Calculations on dicobalt hexacarbonyl tert-butylacetylene adsorbed on bare amorphous InGaZnO4 (molecular adsorption, coverage 0.86 nm⁻²) with ωB97M-V//r2SCAN+rVV10 (remark: not checked against measurements; one small patch, and a learned potential made the glass) yield an E_slab+ads − E_slab − E_ads,free of -1.49 eV.
With RPBE//r2SCAN+rVV10, we obtain for the reaction SiH3* → SiH2* + H* (decomposition of an adsorbed fragment; the group's H moves to a surface Si atom that is three or more bonds from its site, and its Si atom bonds to a surface Si atom that is two bonds from its site) at the two atoms of one dimer (Si-SiH3 and Si-H) on otherwise clean Si(001)-2×1 with in-plane strain ε∥ = −3.0% (2.22 nm² surface cell) (remark: not checked against measurements) a ΔE_rxn, product at the best site found of -0.72 eV.
With harmonic transition-state theory on optB88-vdW//rev-vdW-DF2, we obtain for SiF₃(a) → SiF₂(a) + F(a) on the Mo(111) facet (remark: the same calculation in rev-vdW-DF2 missed its lab check on barriers) a log10 of the rate constant of the forward reaction in s⁻¹ at 200 °C of 8.0, a log10 of the rate constant of the forward reaction in s⁻¹ at 300 °C of 9.0, a log10 of the rate constant of the forward reaction in s⁻¹ at 400 °C of 9.6 and a log10 of the reverse rate constant in s⁻¹ at 300 °C, per site at unit coverages of 8.0.
With r2SCAN+rVV10, we obtain for the etch step (*O)2Si(OH)2 + H3PO4(g) → (*O)Si(OH)2(OPO(OH)2) + *OH (H3PO4 breaking the Si-O back bond) on hydroxylated α-quartz SiO₂(0001) (9.7 geminal silanols/nm²) (1.44 nm² surface cell) (remark: so low a frequency is only rough) a lower-bound value of the transition structure's imaginary frequency of 98 cm⁻¹.
With transition-state theory on r2SCAN+rVV10, we obtain for tricarbonyl(trimethylenemethane)ruthenium adsorbed on a full inhibitor layer of isopropanol (bound by iPrOH → C3H7O* + ½ H2; 3.8 per nm²), less one molecule per cell, on bare Ru(0001) (1.57 nm² cell, gas at 10 Pa) (remark: not checked against measurements; the inhibitors move aside, over an unknown barrier; with estimated vibrations) a log10 θeq of the intact molecule at 250 °C, neglecting reactions of 0.0.
Calculations on the reaction O(surface) + H2S(g) → S(surface) + H2O(g) on initially bare (-111)-oriented monoclinic HfO₂ with 6.9 × 10¹⁴ S atoms/cm² incorporated in place of O (1.31 nm² surface cell) with HSE06//r2SCAN+rVV10 (remark: not checked against measurements; a rebuilt layer, which a real surface needn't reach) yield a mean energy change of the reaction on going from zero to this coverage of 0.22 eV and an interval-averaged reaction energy (coverage from 5.3/nm² to the current coverage) of 0.64 eV.